- LiHgI3 (space group Cmc21): r2SCAN+rVV10 hole mass (along b) 1.7 m_e, hole mass (along a) 2.0 m_e, hole mass (along c) 2.6 m_e
- CsDyS₄Si (space group P2₁2₁2₁): r2SCAN+rVV10 hole mass (along b) 0.98 m_e, hole mass (along a) 3.0 m_e
- Dy₃O₃Sb (space group C2/m): r2SCAN hole mass (along b) 0.11 m_e, hole mass (at 7° from [101]) 2.3 m_e, hole mass (along [10−1]) 6.5 m_e
- AgBeF3 (space group C2/c): r2SCAN hole mass (along b) 9.5 m_e, hole mass (at 3° from the normal to the bc plane) 11 m_e